Calculated properties

PbMoF6 [I4/m]
functional: OFR2
remark: doubtful: it includes the strain energy of another functional's geometry
E − E(R-3m): 17.05 meV per atom

SeS2 [P-3m1]
functional: rev-vdW-DF2
E − E(R-3m): -4.77 meV per atom

Na2O [P-3m1]
functional: PBEsol+D3(BJ)
remark: doubtful: it includes the strain energy of another functional's geometry
E − E(R-3m): 83.58 meV per atom

BS [P63mc]
functional: DFT (r2SCAN)
remark: doubtful: it includes the strain energy of another functional's geometry
E − E(R-3m): 963.6 meV per atom

PdSe [Fm-3m]
functional: hybrid DFT (HSE06)
remark: doubtful: it includes the strain energy of another functional's geometry
E − E(R-3m): -7.34 meV per atom

MgIn2Se4 [I-4]
functional: r²SCAN+D3(BJ)
E − E(R-3m): 6.46 meV per atom

BaRh2Sn [Pmmn]
functional: OFR2
remark: doubtful: it includes the strain energy of another functional's geometry
E − E(R-3m): 24.39 meV per atom

MgGe2 [I4/mmm]
functional: RPA@r²SCAN
remark: doubtful: it includes the strain energy of another functional's geometry
E − E(R-3m): 207.6 meV per atom

1T-TiSe2 [P-3m1]
functional: DFT (LDA)
remark: doubtful: it includes the strain energy of another functional's geometry
E − E(R-3m): -9.63 meV per atom

Ba2AuN [R3m]
functional: PBEsol+D3(BJ)
remark: doubtful: it includes the strain energy of another functional's geometry
E − E(R-3m): -1.31 meV per atom

Fe3Ni [P4/mmm]
functional: WC
remark: doubtful: it includes the strain energy of another functional's geometry
E − E(R-3m): 15.63 meV per atom

Au2Ag3 [I4/mmm]
functional: SCAN
remark: doubtful: it includes the strain energy of another functional's geometry
E − E(R-3m): -15.70 meV per atom